Simulation summary

| Formula | System | Method | Remark | Initial-state Zn 1s binding-energy shift (relative to its element's mean in the defect-free film) [eV] | Initial-state Zn 1s binding-energy shift (relative to the same atom without the defect) [eV] |
|---|---|---|---|---|---|
| amorphous InGaZnO4 (cooled at 3 K/ps) | Zn atom (with a share of the trapped electrons; neighbours O at 2.06 and 2.08 Å; nearest metal Zn at 2.53 Å; 1.34 Å from the defect) at an O vacancy holding one H (charge -1; as H on metal; the missing O was bonded to 2 Ga and 2 Zn; nearest metals Zn at 1.3 Å, Zn at 1.6 Å, Ga at 2.3 Å, In at 2.8 Å and Ga at 3.2 Å) | r2SCAN | not checked against measurements; a learned potential made the glass; it may ionize in a larger cell; metals trap two of the electrons, and in HSE06 such forms are almost never as stable as charge +1; without the cell's charged background, about 0.2 eV higher per unit of positive charge; with the core hole its sign may differ | 0.76 | 0.48 |